MS0 run on Ag8Sn3 (C2/m) finished: calculated energy gap = 0.0 eV
DFT-HSE06 run on MnFeCo3Ni3 (Cccm) finished: calculated energy gap = 0.0 eV
DFT-HSE06 run on α-quartz silica finished: calculated energy gap = 7.7 eV [measured: band gap = 9.0 eV (quartz, approximate)]
optB88-vdW run on BaSrSc₂F₁₀ (#5) finished: calculated energy gap = 6.5 eV